| Formula | System | Theory | Néel temperature by linear response [K] |
|---|---|---|---|
| chalcopyrite AgFeSe2 | transition: Néel | r2SCAN linear response, Monte Carlo | 731 |